DFT results

alpha-Al2O3 [R-3c], Zn on Al's site next to a vacancy of O, charge +2, spin 1/2, about C1 symmetry, nucleus: O with 3 Al at 1.85 to 1.99 Å and 1 Zn at 1.90 Å, 3.87 Å from the atom with the most spin, mean of 2 alike; HSE06; principal ¹⁷O hyperfine value (smallest in size): 7.00 MHz; principal ¹⁷O hyperfine value (middle in size): 7.27 MHz; principal ¹⁷O hyperfine value (largest in size): -88.8 MHz; core-polarization part of the isotropic ¹⁷O hyperfine coupling: 26.7 MHz
amorphous Ga-Zn oxide (Ga:Zn = 2:1), O atom (bonded to 1 Ga and 2 Zn; 2.30 Å from the defect) at an O vacancy (charge +2; the missing O was bonded to 2 Ga and 2 Zn; nearest metals Ga at 2.2 Å, Zn at 2.4 Å, Ga at 2.4 Å, Zn at 2.7 Å and Zn at 2.8 Å); r2SCAN (remark: such values missed their lab check; a learned potential made the glass); quadrupole coupling C_Q of ¹⁷O: 5.44 MHz; field-gradient asymmetry η: 0.07
amorphous oxide of Ga and Zn in the atomic ratio 1:5, O atom (bonded to 1 Ga and 3 Zn at 1.83 to 2.27 Å), defect-free, melt-quenched sample 6; HSE06 on r2SCAN geometries (remark: such values missed their lab check; a learned potential made the glass); quadrupole coupling C_Q of ¹⁷O: -3.98 MHz
Cu segregated to the coincidence interface between Mo(110) and Ti(0001), areal solute density 1/1.05 nm⁻², commensurate 15:14 surface cells, θ = 0.4°, ε(Ti) = 1.4%, -0.6%; r2SCAN (remark: not checked against measurements; an idealized interface, with no sites tried inside the Ti; the partner has distorted; may depend strongly on the coverage; the host has moments that may be an artifact); free-surface segregation energy from a substitutional site in bulk Mo (negative if bound) (solute on the Ti fracture surface): -0.69 eV
ZnO (zinc oxide), Cu incorporated on the Zn sublattice paired with Sn incorporated on the Zn sublattice, charge +2, spin 1/2, about C1 symmetry, nucleus: Cu with 4 O at 1.89 to 2.30 Å, part of the defect and with the most spin; PBEsol on HSE06 geometries (remark: not checked against measurements); quadrupole coupling eQVzz/h of ⁶³Cu: 55.0 MHz
amorphous oxide of In and Zn in the atomic ratio 2:1, H atom (of a hydroxyl; nearest O at 1.016 and 2.77 Å; its O has Zn at 2.10 Å (which has 4 O), In at 2.15 Å (5 O), In at 2.23 Å (5 O); H at 1.260 Å) at two interstitial H from a split H2 (charge 0; as one H on metal and a hydroxyl; the metals nearest to either H are Zn at 1.8 Å, In at 2.0 Å, Zn at 2.5 Å, In at 2.6 Å and In at 2.6 Å); LAK on r2SCAN geometries (remark: such values missed their lab check, which had only other elements; a learned potential made the glass); quadrupole coupling C_Q of ²H: 0.167 MHz; field-gradient asymmetry η: 0.06
Si0.5Ge0.5(100) with Si–OH and Ge–H on every dimer, alternating between the two sides of the row, etch step (*Ge)2(*GeH)Si(OH) + HCl(g) → (*Ge)2SiCl(OH) + *GeH2 (HCl breaking the Si-Ge dimer bond), at the Si atom initially bonded to one O (1.66 Å) and three Ge (2.39, 2.39, 2.46 Å), 2.46 Å bond cleaved, 1.22 nm² surface cell; HSE06-D3(BJ)//r2SCAN+rVV10 (remark: its k-points omit Γ, so the gap may be too wide; one random arrangement of the alloy); calculated gap of the thin slab with its surface states (before the step): 1.89 eV; highest occupied level of the slab (before the step, relative to vacuum): -4.99 eV; lowest unoccupied level of the slab (before the step, relative to vacuum): -3.10 eV; calculated gap of the thin slab with its surface states (after the step, with any gaseous product gone): 1.92 eV; highest occupied level of the slab (after the step, with any gaseous product gone, relative to vacuum): -5.08 eV; lowest unoccupied level of the slab (after the step, with any gaseous product gone, relative to vacuum): -3.15 eV
HfZrO4 [Pc], N on O's site next to Y on Zr's site, polar orthorhombic phase, Hf and Zr in alternate (001) planes, charge +3, spin 1/2, on the O site with 1 Hf and 2 Zr at a mean 2.11 Å, about C1 symmetry, nucleus: O with 2 Hf at 2.06 to 2.36 Å and 2 Zr at 2.16 to 2.22 Å, 3.5 Å from the atom with the most spin; PBEsol on HSE06 geometries (remark: the sign means little, as η is near 1); quadrupole coupling eQVzz/h of ¹⁷O: 0.94 MHz
monoclinic hafnium oxide, Si incorporated on the Hf sublattice paired with a vacant O site, O sublattice position coordinated by 3 Hf atoms, mean separation 2.08 Å, total spin magnetization 0 μB (charge state -2), 1 μB (charge state -3), metastable state of the -3 defect; r2SCAN (remark: a lower electronic state was found; it has rearranged away from the named sites; one charge is never the lowest (negative U); such energies were too low in their lab check); vertical photoionization energy (electron release from charge -3): 1.00 eV
HF on the (101) face of Al/Cu-terminated θ-CuAl2; rev-vdW-DF2; zero-point energy change on adsorption: 0.02 eV; net Bader charge on the adsorbate: -0.14 e; work function change on adsorption (one adsorbate per 1.41 nm²): 0.13 eV; highest harmonic wavenumber of the adsorbate: 3268 cm-1
TiN(001)/a-SiO2/TiN(001) (+1.7 O/nm²), Si atom (bonded to 2 O at 1.63 to 1.70 Å and 2 N at 1.64 to 1.76 Å; bonded to the added N; 2.1 Å into the amorphous SiO2 from the electrode's outer plane) at N on O's site (1.9 Å into the amorphous SiO2 from the electrode's outer plane) in a stack; r2SCAN ΔSCF (remark: atoms' shifts narrowly missed their lab check; one small model of the interface; the shift's zero is unsure by a few tenths of an eV; the frozen core made Si's shifts 12% too large in test molecules); core-level Si 2p binding-energy shift (relative to the mean line 3 to 5.5 Å from the metal in the amorphous SiO2 without the defect): -1.55 eV
amorphous oxide of In and Ga in the atomic ratio 1:1, O atom (bonded to 1 In and 2 Ga; 3.60 Å from the defect) at interstitial H (charge -1; as H on metal; nearest metals In at 1.8 Å, Ga at 2.9 Å, Ga at 3.0 Å, Ga at 3.2 Å and Ga at 3.3 Å); r2SCAN (remark: not checked against measurements; a learned potential made the glass; usually not the lowest form at this charge; without the cell's charged background, about 0.2 eV higher per unit of positive charge; with the core hole its sign may differ); initial-state O 1s binding-energy shift (relative to its element's mean in the defect-free film): 0.27 eV; initial-state O 1s binding-energy shift (relative to the same atom without the defect): -0.03 eV
amorphous mixed oxide of indium, gallium and zinc in the atomic proportions 2:1:2, Ga atom (with a share of the trapped electrons; neighbours O at 1.86, 1.90 and 1.93 Å; nearest metal Ga at 2.39 Å; 2.55 Å from the defect) at interstitial H (charge -1; as a hydroxyl; nearest metals Ga at 2.3 Å, Ga at 2.5 Å, Ga at 2.6 Å, Zn at 2.6 Å and In at 2.6 Å); LAK on r2SCAN geometries (remark: such values missed their lab check; a learned potential made the glass; metals trap two of the electrons, and in HSE06 such forms are almost never as stable as charge +1; includes a lasting rearrangement of the glass); quadrupole coupling C_Q of ⁷¹Ga: 22.1 MHz; field-gradient asymmetry η: 0.85
Si–N bond cleavage by aqueous OH⁻ in the silicon nitride cluster model SiF3-NHSiH3, etchant at 1 mol/L, no additional explicit waters, associative path; LC-ωPBE-D3(BJ)/SMD//B3LYP-D4 (remark: this method missed its lab check; the change with temperature is unreliable; with so few waters the barrier may be far off; ωB97M-V's Si-N barriers are far below those from measured etch rates); log10 of the Eyring rate per bond in s⁻¹ (80 °C, 1 mol/L of etchant): -4.3
amorphous Ga-Zn oxide (Ga:Zn = 1:1), Zn atom (bonded to 4 O; 2.43 Å from the defect) at interstitial H (charge -1; as a hydroxyl; nearest metals Zn at 2.4 Å, Zn at 2.4 Å, Zn at 2.6 Å, Zn at 2.7 Å and Zn at 3.2 Å); LAK on r2SCAN geometries (remark: such values missed their lab check; a learned potential made the glass; metals trap two of the electrons; includes a lasting rearrangement of the glass); quadrupole coupling C_Q of ⁶⁷Zn: -7.8 MHz
Nb at the Cu Σ3 (112)[1-10] symmetric tilt GB (fcc), 1 solute atom per 0.63 nm²; RPBE (remark: only its sign in r2SCAN was checked against measurements); Rice-Wang change in the work of separation per solute atom (negative if embrittling) (solute at its most stable site on either fracture surface): 0.13 eV
CH2CCHC adsorbate on Rh(100); optB88-vdW//rev-vdW-DF2 (remark: the same calculation in rev-vdW-DF2 missed its lab check); formation energy (against CH4(g) and H2(g)): 3.86 eV
gas-phase dissociative ionization e⁻ + Pt(CO)3(CNMe) → Pt(CO)2(CNMe) + CO⁺ + 2 e⁻, CNMe: methyl isocyanide; r2SCAN-D4//ωB97X-D3(BJ) (remark: not checked against measurements); thermochemical threshold energy at 0 K: 14.66 eV
CO adsorbed on GaN(10-10), with one NH2 on each top Ga and one H on each top N, coverage 1.01 per nm², intact; ωB97M-V//r2SCAN+rVV10 (remark: not checked against measurements; at best metastable, as a reacted form is lower in r2SCAN+rVV10); adsorption energy (negative if bound): -0.18 eV
cubic Y2O3 [Ia-3], Fe on Y's site, on the Y site with 6 O neighbours at a mean 2.28 Å, net spin 3 μB at charge +2 and 4 μB at charge +1; r2SCAN (remark: this method missed its lab check); transition level above valence band (+2/+1): 0.50 eV; transition level below conduction band (+2/+1): 4.17 eV
protonolysis reaction Ti(OH)I3(g) + H2O(g) → Ti(OH)2I2(g) + HI(g); ωB97X-D3(BJ) (remark: a structure keeps a stray imaginary mode); Ti-I distance (reacting bond in the first reactant): 2.51 Å; Ti-I Mayer bond order (reacting bond in the first reactant): 1.23; Hirshfeld charge on the Ti in the first reactant: 0.32 e
diamond cubic Si [Fd-3m], Se on Si's site next to Zn on Si's site, net spin 1 μB at charge +1 and 0 μB at charge 0; HSE06 (remark: such energies were too low in their lab check); vertical emission energy if radiative (electron capture at charge +1): 0.97 eV; vertical photoionization energy (hole release from charge +1): 0.17 eV
F⁻ attack on a SiF3-OSi(OH)3 cluster representing SiO2 with Si–O bond rupture in aqueous medium, +1 explicit H2O, [etchant] = 1 M, associative route; LC-ωPBE-D3(BJ)/SMD//B3LYP-D4 (remark: this method missed its lab check; the change with temperature is unreliable; with so few waters the barrier may be far off); log10 of the Eyring rate per bond in s⁻¹ (80 °C, 1 mol/L of etchant): 2.5
short-circuited Mo(110)/Hf0.5Zr0.5O2(001)/Mo(110) capacitor with a polar Pca2_1 film, 8 cation planes thick, ordered alloy, bcc Mo strained to fit the film, abrupt single-domain model, polarization counted from cubic fluorite, with Hf in place of all the outermost cations at its top interface; PBEsol on r2SCAN+rVV10 geometries (remark: not checked against measurements; such voltages were far off in lab checks, mostly with the wrong sign); built-in voltage (top electron barrier minus bottom, at zero displacement field): -0.06 V